Computed values

| Formula | Space group | Theory | Result |
|---|---|---|---|
| O10PSb5 | P2_12_12_1, no. 19 | r²SCAN | electron density of states mass 5.9 m_e; effective density of conduction states at 300 K 3.6e+20 per cm³; distance to the next conduction band 0.00 eV; hole mass 12 m_e; hole density of states mass 14 m_e; effective density of valence states at 300 K 1.3e+21 per cm³ |
| TlBa2FeO5 (thallium barium iron oxide) | Cmc2_1, no. 36 | r²SCAN+U | electron density of states mass 0.48 m_e; effective density of conduction states at 300 K 8.2e+18 per cm³; distance to the next conduction band of its spin 0.65 eV; hole mass 14 m_e; hole density of states mass 19 m_e; effective density of valence states at 300 K 2.1e+21 per cm³ |
| SeSr3Te2 | Immm, no. 71 | r²SCAN+rVV10 | electron density of states mass 0.86 m_e; effective density of conduction states at 300 K 2e+19 per cm³; distance to the next conduction band 0.48 eV; hole mass 0.56 m_e; hole density of states mass 0.61 m_e; effective density of valence states at 300 K 1.2e+19 per cm³ |
| TlPbUCl6 (thallium lead uranium chloride) | P-31c, no. 163 | r²SCAN+U | electron density of states mass 2.0 m_e; effective density of conduction states at 300 K 7.3e+19 per cm³; distance to the next conduction band of its spin 0.00 eV; distance to the conduction bottom of the other spin 0.04 eV; hole density of states mass 12 m_e; effective density of valence states at 300 K 1e+21 per cm³ |
| RbKCa2As2 (rubidium potassium calcium arsenide) | P4mm, no. 99 | r²SCAN+rVV10 | electron density of states mass 0.27 m_e; effective density of conduction states at 300 K 3.6e+18 per cm³; distance to the next conduction band 0.90 eV; hole mass 2.7 m_e; hole density of states mass 2.6 m_e; effective density of valence states at 300 K 1e+20 per cm³ |
| OP2Sr4 | P2_1/m, no. 11 | r²SCAN+rVV10 | electron density of states mass 0.27 m_e; effective density of conduction states at 300 K 3.6e+18 per cm³; distance to the next conduction band 0.34 eV; hole mass 0.63 m_e; hole density of states mass 2.1 m_e; effective density of valence states at 300 K 7.8e+19 per cm³ |
| SrAg2NpCl8 (strontium silver neptunium chloride) | P-1, no. 2 | r²SCAN+rVV10 | electron density of states mass 11 m_e; effective density of conduction states at 300 K 8.7e+20 per cm³; distance to the next conduction band of its spin 0.08 eV; distance to the conduction bottom of the other spin 0.57 eV; hole mass 4.5 m_e; hole density of states mass 5.5 m_e |
| Ag4TiTe4 (silver titanium telluride) | I-42m, no. 121 | r²SCAN+rVV10 | electron density of states mass 3.1 m_e; effective density of conduction states at 300 K 1.4e+20 per cm³; distance to the next conduction band 0.03 eV; hole mass 1.1 m_e; hole density of states mass 2.6 m_e; effective density of valence states at 300 K 1.1e+20 per cm³ |
| FrRhH4 (francium rhodium hydride) | C2/c, no. 15 | r²SCAN | electron density of states mass 1.1 m_e; effective density of conduction states at 300 K 2.8e+19 per cm³; distance to the next conduction band 0.85 eV; hole mass 1.7 m_e; hole density of states mass 12 m_e; effective density of valence states at 300 K 1.1e+21 per cm³ |
| RbKNaAs (rubidium potassium sodium arsenide) | P-3m1, no. 164 | r²SCAN+rVV10 | electron density of states mass 0.15 m_e; effective density of conduction states at 300 K 1.5e+18 per cm³; distance to the next conduction band 2.05 eV; hole mass 2.8 m_e; hole density of states mass 4.4 m_e; effective density of valence states at 300 K 2.4e+20 per cm³ |
| Cr3V(PO4)6 | P1 | r²SCAN+U | electron density of states mass 5.3 m_e; effective density of conduction states at 300 K 3.1e+20 per cm³; distance to the next conduction band of its spin 0.02 eV; distance to the conduction bottom of the other spin 1.44 eV; hole mass 5.8 m_e; hole density of states mass 3.9 m_e |
| BaO11P2Ta2 | R-3m, no. 166 | r²SCAN | electron density of states mass 1.2 m_e; effective density of conduction states at 300 K 3.5e+19 per cm³; distance to the next conduction band 0.18 eV; hole mass 2.1 m_e; hole density of states mass 7.3 m_e; effective density of valence states at 300 K 4.9e+20 per cm³ |
| NaLi2RuF6 (sodium lithium ruthenium fluoride) | R3, no. 146 | r²SCAN | electron density of states mass 34 m_e; effective density of conduction states at 300 K 5e+21 per cm³; distance to the next conduction band of its spin 1.85 eV; distance to the conduction bottom of the other spin 1.55 eV; hole density of states mass 30 m_e; effective density of valence states at 300 K 4.1e+21 per cm³ |
| C3H18ClLaNO13P3 | Cc | r²SCAN+rVV10 | electron density of states mass 14 m_e; effective density of conduction states at 300 K 1.3e+21 per cm³; distance to the next conduction band 0.00 eV; hole mass 11 m_e; hole mass within layers 9.3 m_e; hole density of states mass 7.3 m_e |
| RbNa2VS4 (rubidium sodium vanadium sulfide) | I-42m, no. 121 | r²SCAN+rVV10 | electron density of states mass 1.3 m_e; effective density of conduction states at 300 K 3.7e+19 per cm³; distance to the next conduction band 0.09 eV; hole mass 1.9 m_e; hole density of states mass 4.1 m_e; effective density of valence states at 300 K 2.1e+20 per cm³ |
| Cu2GeS2Se2Zn | Pmn2_1, no. 31 | r²SCAN | electron density of states mass 0.14 m_e; effective density of conduction states at 300 K 1.3e+18 per cm³; distance to the next conduction band 0.38 eV; hole mass 0.67 m_e; hole density of states mass 0.89 m_e; effective density of valence states at 300 K 2.1e+19 per cm³ |
| C22H32CdN12O10 | P-1 | r²SCAN+rVV10 | electron density of states mass 19 m_e; effective density of conduction states at 300 K 2e+21 per cm³; distance to the next conduction band 0.59 eV; hole mass 12 m_e; hole density of states mass 7.7 m_e; effective density of valence states at 300 K 5.4e+20 per cm³ |
| BeRb2Se4Si | Fddd, no. 70 | r²SCAN+rVV10 | electron density of states mass 2.3 m_e; effective density of conduction states at 300 K 8.8e+19 per cm³; distance to the next conduction band 0.00 eV; hole mass 1.3 m_e; hole density of states mass 1.9 m_e; effective density of valence states at 300 K 6.4e+19 per cm³ |
| In2AlCrSe6 (indium aluminum chromium selenide) | C2/c, no. 15 | r²SCAN | electron density of states mass 1.9 m_e; effective density of conduction states at 300 K 6.7e+19 per cm³; distance to the next conduction band of its spin 0.16 eV; hole mass 0.90 m_e; hole density of states mass 1.3 m_e; effective density of valence states at 300 K 3.9e+19 per cm³ |
| barium chromate (BaCrO4) | P2_1/c, no. 14 | r²SCAN | electron density of states mass 12 m_e; effective density of conduction states at 300 K 1.1e+21 per cm³; distance to the next conduction band 0.00 eV; hole mass 6.7 m_e; hole density of states mass 5.7 m_e; effective density of valence states at 300 K 3.4e+20 per cm³ |
| FrCeZnSe3 (francium cerium zinc selenide) | Cmcm, no. 63 | r²SCAN+rVV10 | electron density of states mass 9.3 m_e; effective density of conduction states at 300 K 7.1e+20 per cm³; distance to the next conduction band of its spin 0.00 eV; hole density of states mass 29 m_e; effective density of valence states at 300 K 3.8e+21 per cm³; distance to the next valence band of its spin 0.00 eV |
| elpasolite cesium sodium gadolinium chloride | - | r²SCAN+rVV10 | electron density of states mass 27 m_e; effective density of conduction states at 300 K 3.5e+21 per cm³; distance to the next conduction band of its spin 0.06 eV; distance to the conduction bottom of the other spin 0.98 eV; hole mass 2.5 m_e; hole density of states mass 8.8 m_e |
| Tl4PuO5 (thallium plutonium oxide) | I4/m, no. 87 | r²SCAN | electron density of states mass 6.4 m_e; effective density of conduction states at 300 K 4e+20 per cm³; distance to the next conduction band of its spin 0.03 eV; hole mass 4.0 m_e; hole density of states mass 4.5 m_e; effective density of valence states at 300 K 2.4e+20 per cm³ |
| SrMnHfN3 (strontium manganese hafnium nitride) | P2_1/m, no. 11 | r²SCAN | electron density of states mass 1.7 m_e; effective density of conduction states at 300 K 5.8e+19 per cm³; distance to the next conduction band of its spin 0.56 eV; hole mass 0.86 m_e; hole density of states mass 1.7 m_e; effective density of valence states at 300 K 5.6e+19 per cm³ |
| B3Ba3ClO9Pb2 | C222_1, no. 20 | r²SCAN | electron density of states mass 2.6 m_e; effective density of conduction states at 300 K 1.1e+20 per cm³; distance to the next conduction band 0.16 eV; hole mass 1.2 m_e; hole density of states mass 1.1 m_e; effective density of valence states at 300 K 3.1e+19 per cm³ |
| KLiCeBr6 (potassium lithium cerium bromide) | P-31c, no. 163 | r²SCAN+rVV10 | electron density of states mass 38 m_e; effective density of conduction states at 300 K 5.9e+21 per cm³; distance to the next conduction band 0.00 eV; hole mass 10 m_e; hole density of states mass 20 m_e; effective density of valence states at 300 K 2.2e+21 per cm³ |
| Rb3La2PmSe6 | C2/m | r²SCAN+rVV10 | electron density of states mass 1.4 m_e; effective density of conduction states at 300 K 4.3e+19 per cm³; distance to the next conduction band 0.25 eV; hole mass 1.0 m_e; hole density of states mass 1.8 m_e; effective density of valence states at 300 K 6.3e+19 per cm³ |
| F6HHgLi2 | C2/m, no. 12 | r²SCAN | electron density of states mass 20 m_e; effective density of conduction states at 300 K 2.2e+21 per cm³; distance to the next conduction band of its spin 3.67 eV; hole mass 5.3 m_e; hole density of states mass 16 m_e; effective density of valence states at 300 K 1.6e+21 per cm³ |
| KPbCrCl6 (potassium lead chromium chloride) | P312, no. 149 | r²SCAN+U+rVV10 | electron density of states mass 11 m_e; effective density of conduction states at 300 K 9.7e+20 per cm³; distance to the next conduction band of its spin 0.02 eV; hole mass 16 m_e; hole density of states mass 15 m_e; effective density of valence states at 300 K 1.5e+21 per cm³ |
| zinc manganite (ZnMn2O4) | I4_1/a, no. 88 | r²SCAN+U | electron density of states mass 2.5 m_e; effective density of conduction states at 300 K 9.7e+19 per cm³; distance to the next conduction band of its spin 0.30 eV; hole mass 2.5 m_e; hole density of states mass 8.2 m_e; effective density of valence states at 300 K 5.9e+20 per cm³ |
| RbLiPaBr6 | P-31c | r²SCAN+rVV10 | electron density of states mass 20 m_e; effective density of conduction states at 300 K 2.2e+21 per cm³; distance to the next conduction band of its spin 0.00 eV; distance to the conduction bottom of the other spin 0.41 eV; hole density of states mass 24 m_e; effective density of valence states at 300 K 2.9e+21 per cm³ |
| C11H15Cl6NO3 | P2_1, no. 4 | r²SCAN+rVV10 | electron density of states mass 7.5 m_e; effective density of conduction states at 300 K 5.1e+20 per cm³; distance to the next conduction band 0.31 eV; hole mass 4.2 m_e; hole density of states mass 4.2 m_e; effective density of valence states at 300 K 2.1e+20 per cm³ |